Simulation summary

## [Ti(C₂O₄)(OH)(H₂O)₃]⁺ dissolved in water, distorted octahedral, singlet, ligand bound by 2 carboxyl O; ligand, in any protonation state: oxalate
B3LYP-D4/C-PCM with no outer waters results
length of the O–H bond to the most positive H atom: 0.973 Å
zero point energy EZP: 301.0 kJ mol⁻¹
CN_Ti: 6

## [MnO₂(OH)₂](aq), tetrahedral, doublet
B3LYP-D4/C-PCM with no outer waters results
length of the O–H bond to the most positive H atom: 0.978 Å
zero point energy EZP: 86.4 kJ mol⁻¹
CN_Mn: 4

## [MgF(OH)(H₂O)₄](aq), distorted coordination octahedron, total spin 0
B3LYP-D4/C-PCM with no outer waters results
length of the O–H bond to the most positive H atom: 0.970 Å
zero point energy EZP: 289.0 kJ mol⁻¹
CN_Mg: 6

## aqueous [Fe(C2H4NO2)(H2O)4]⁺, octahedral, quintet, ligand bound by 1 amine N and 1 carboxyl O; ligand, in any protonation state: glycinate
B3LYP-D4/C-PCM with no outer waters results
length of the O–H bond to the most positive H atom: 0.971 Å
zero point energy EZP: 436.4 kJ mol⁻¹
CN_Fe: 6

## aqueous-phase [Ga(H₂NSO₃)(H₂O)₅]2+, octahedral, singlet, ligand bound by 1 sulfuryl O; ligand, in any protonation state: sulfamate
B3LYP-D4/C-PCM with no outer waters results
length of the O–H bond to the most positive H atom: 0.974 Å
zero point energy EZP: 445.4 kJ mol⁻¹
CN_Ga: 6

## aqueous [MoF3(OH)(H2O)2], distorted octahedral, triplet
B3LYP-D4/C-PCM with no outer waters results
length of the O–H bond to the most positive H atom: 0.973 Å
zero point energy EZP: 179.8 kJ mol⁻¹
CN_Mo: 6

## aqueous-phase [Zn(C₂H₆O₂)(H₂O)₄]2+, octahedral, singlet, ligand bound by 2 alcohol OH, protonated at coordinated alcohol O ×2; ligand, in any protonation state: ethylene glycol
B3LYP-D4/C-PCM with no outer waters results
length of the O–H bond to the most positive H atom: 0.972 Å
zero point energy EZP: 485.4 kJ mol⁻¹
CN_Zn: 6

## VO₂(H₂PO₄)(OH)⁻ (aq), tetrahedral, singlet, ligand bound by 1 phosphoryl O, protonated at phosphoryl O ×2; ligand, in any protonation state: phosphate
B3LYP-D4/C-PCM with no outer waters results
length of the O–H bond to the most positive H atom: 0.973 Å
zero point energy EZP: 152.2 kJ mol⁻¹
CN_V: 4